Calculated properties

Within r2SCAN meta-GGA, an O atom (bonded to 2 In and 2 Zn; 3.79 Å from the defect) at an O vacancy holding two H (charge +2; as one H on metal and a hydroxyl; the missing O was bonded to 2 In, 1 Ga and 1 Zn; nearest metals Zn at 2.0 Å, Ga at 2.1 Å, In at 2.6 Å, In at 2.7 Å and Ga at 3.3 Å) in low-density amorphous InGaZnO4 (4.75 g/cm³) (remark: such values missed their lab check; a learned potential made the glass) is found to have a ¹⁷O quadrupolar coupling constant C_Q of 2.64 MHz and an EFG asymmetry parameter η of 0.46.